With r²SCAN, we obtain for Ti3Fe2NiGe3 [Amm2, orthorhombic] a largest atomic moment of 2.34 μB, a magnetisation of 0.00 T, a size of the spin polarisation at Fermi level of 0.0 % and a lead of parallel spins over the best other order of -6 meV per magnetic atom.
Calculations on Rb2AgFeCl6 [C2/m, monoclinic] with r²SCAN+U+rVV10 yield a largest atomic moment of 4.00 μB, a magnetisation of 0.00 T and a lead of parallel spins over the best other order of -51 meV per magnetic atom.
With r²SCAN, we obtain for AgFeO(SO4) [C2/c, monoclinic] a largest atomic moment of 3.64 μB, a magnetisation of 0.00 T and a lead of parallel spins over the best other order of -217 meV per magnetic atom.
With r²SCAN, we obtain for NaRuIrO6 [P21/m] a largest atomic moment of 1.06 μB, a magnetisation of 0.00 T, a size of the spin polarisation at Fermi level of 0.0 % and a lead of parallel spins over the best other order of -49 meV per magnetic atom.
Calculations on HfMn6Ga2Ge4 [P6/mmm] with GGA-PBE yield a largest atomic moment of 2.01 μB, a magnetisation of 0.71 T, a size of the spin polarisation at Fermi level of 33 % and a lead of parallel spins over the best other order of 21 meV per magnetic atom.
Calculations on KTcCl6 [I-4, tetragonal] with r²SCAN+rVV10 yield a largest atomic moment of 1.47 μB, a magnetisation of 0.11 T and a lead of parallel spins over the best other order of 6 meV per magnetic atom.
Calculations on U3ON2 [C2/m, monoclinic] with r²SCAN yield a largest atomic moment of 1.67 μB, a magnetisation of 0.00 T, a size of the spin polarisation at Fermi level of 0.0 % and a lead of parallel spins over the best other order of -21 meV per magnetic atom.
With GGA-PBE, we obtain for FeNbF6 [Fm-3m, cubic] a largest atomic moment of 3.36 μB, a magnetisation of 0.26 T, a size of the spin polarisation at Fermi level of 100 % and a lead of parallel spins over the best other order of 76 meV per magnetic atom.
With r²SCAN, we obtain for EuY2O4 [Fd-3m] a largest atomic moment of 6.59 μB, a magnetisation of 0.00 T and a lead of parallel spins over the best other order of -3 meV per magnetic atom.
Calculations on Mn2VBr6 [P2/m] with r²SCAN+rVV10 yield a largest atomic moment of 4.47 μB, a magnetisation of 0.36 T and a lead of parallel spins over the best other order of -14.3 meV per magnetic atom.
With r²SCAN+rVV10, we obtain for Cs4FeS5 [P-1, triclinic] a largest atomic moment of 3.21 μB and a magnetisation of 0.00 T.
Calculations on Y2CoAu [Fm-3m] with GGA-PBE yield a largest atomic moment of 0.94 μB, a magnetisation of 0.00 T, a size of the spin polarisation at Fermi level of 0.0 % and a lead of parallel spins over the best other order of -24 meV per magnetic atom.